Computed values

[BEEF-vdW, on RPBE's structures] hexagonal Ni2HfSb (P63/mmc, hexagonal), (11-20) face, slab: large: energy of adsorption E_ad of carbon at the BEEF-vdW level = 1.87 eV
[BEEF-vdW, on RPBE's structures] HfZr2Ni4Sb4 (I-42m), (101) surface: energy of adsorption E_ad of carbon at the BEEF-vdW level = 1.91 eV, adsorption energy ΔE_ads of CH3 calculated with the BEEF-vdW functional = -0.14 eV, BEEF-vdW adsorption energy difference E_ads(C) − E_ads(CH3) = 2.05 eV
[BEEF-vdW, on RPBE's structures] orthorhombic HfPtSi (Pnma, orthorhombic), (2 1 0) face, slab: large: energy of adsorption E_ad of carbon at the BEEF-vdW level = 1.95 eV, energy of adsorption E_ad of oxygen at the BEEF-vdW level = -1.95 eV, difference in adsorption energies ΔE_ads(C) − ΔE_ads(O) at the BEEF-vdW level = 3.897 eV
[BEEF-vdW, on RPBE's structures] YNi4Si (Cmmm), (001) surface, slab: large: energy of adsorption E_ad of carbon at the BEEF-vdW level = 1.92 eV, energy of adsorption E_ad of oxygen at the BEEF-vdW level = -1.15 eV, difference in adsorption energies ΔE_ads(C) − ΔE_ads(O) at the BEEF-vdW level = 3.07 eV
[BEEF-vdW, on RPBE's structures] orthorhombic BaPdGe2 (Cmcm, orthorhombic), (1 1 0) face, slab: large: energy of adsorption E_ad of carbon at the BEEF-vdW level = 2.99 eV, adsorption energy ΔE_ads of CH3 calculated with the BEEF-vdW functional = 0.51 eV, BEEF-vdW adsorption energy difference E_ads(C) − E_ads(CH3) = 2.49 eV
[BEEF-vdW, on RPBE's structures] orthorhombic ScWSi (Pnma, orthorhombic), (1 0 1) face, slab: large: energy of adsorption E_ad of carbon at the BEEF-vdW level = 0.96 eV, energy of adsorption E_ad of oxygen at the BEEF-vdW level = -3.17 eV, difference in adsorption energies ΔE_ads(C) − ΔE_ads(O) at the BEEF-vdW level = 4.12 eV
[BEEF-vdW, on RPBE's structures] tetragonal SmZn2Ga2 (I4/mmm, tetragonal), (0 0 1) face: energy of adsorption E_ad of carbon at the BEEF-vdW level = 2.66 eV
[BEEF-vdW, on RPBE's structures] LiPd6Pb (Fm-3m), (111) surface, slab: large: energy of adsorption E_ad of carbon at the BEEF-vdW level = 2.06 eV, adsorption energy ΔE_ads of CH3 calculated with the BEEF-vdW functional = 0.71 eV, BEEF-vdW adsorption energy difference E_ads(C) − E_ads(CH3) = 1.34 eV
[BEEF-vdW, on RPBE's structures] LuPtP (P-6m2), (10-11) surface, slab: large: energy of adsorption E_ad of carbon at the BEEF-vdW level = 2.72 eV, energy of adsorption E_ad of oxygen at the BEEF-vdW level = -1.10 eV, difference in adsorption energies ΔE_ads(C) − ΔE_ads(O) at the BEEF-vdW level = 3.82 eV